NaAgHg2F6 in R3; HSE; computed electronic band gap 2.17 eV
Pd2Ti in Immm, #71; r²SCAN; computed electronic band gap 0.00 eV
Li4TeO5 in P-1; HSE; computed electronic band gap 5.06 eV
BaTlO2Br in Cmcm, #63; an optimally tuned hybrid with spin-orbit coupling; computed electronic band gap 1.58 eV
VO in Cmcm, #63; r²SCAN; computed electronic band gap 1.19 eV
AgCaYTe3 in R3m; HSE; computed electronic band gap 1.50 eV
Ni3Mg2O8 in R-3m, #166, no spin; r2SCAN+U; computed electronic band gap 1.92 eV
Fe4U3Ge4 in Immm, #71; r²SCAN; computed electronic band gap 0.00 eV
NaKSe in Pnma, #62; HSE; computed electronic band gap 2.99 eV
La2ScP2 in P4/nmm; r²SCAN; computed electronic band gap 0.00 eV
VTaH2Se4 in Pm, #6; r2SCAN+rVV10; computed electronic band gap 1.07 eV
RbAuBr3Cl in P-1; HSE; computed electronic band gap 2.45 eV
Li2Rb2GeO4 in P-1, #2; an optimally tuned hybrid with spin-orbit coupling; computed electronic band gap 6.78 eV
HgF2 in P-3m1; HSE; computed electronic band gap 2.52 eV
WZnPb2O6 in R3, #146; HSE; computed electronic band gap 3.50 eV
AuRbSe2 in P4/mbm, #127; DD-r2SCANH with spin-orbit coupling; computed electronic band gap 2.06 eV
Au3KO2 in P-3m1, #164; rev-vdW-DF2; computed electronic band gap 1.85 eV
FeAs4 in C2/m, #12; HSE; computed electronic band gap 0.68 eV
CsPF6 in R-3, #148; HSE; computed electronic band gap 9.99 eV
AgCaN in P4/mmm, #123; r²SCAN; computed electronic band gap 0.00 eV
Li3B2Cl9 in P-1, #2; r2SCAN+rVV10; computed electronic band gap 3.93 eV
Mn4F15 in C2; PBE+U; computed electronic band gap 0.37 eV
ScAgSe2 in R-3m, #166; HSE; computed electronic band gap 1.63 eV
LiYMg2 in Fm-3m; r²SCAN; computed electronic band gap 0.00 eV